crystal; symmetry; functional; result
BaSr2AlO4F; I4/mcm; r²SCAN; ΔE_f -3.4 eV/atom
LiInGe2O6; C2/c; HSE06 with spin-orbit coupling, on the junction's k-mesh; theoretical band gap of the junction material with spin-orbit coupling 4.43 eV
tin(IV) sulfate; C2/c; a fit to the RPA's screening (on r²SCAN's bands); reciprocal screening length 1.39 Å⁻¹
lithium orthotitanate; Cmcm; r²SCAN; high-frequency dielectric constant ε_∞ 3.10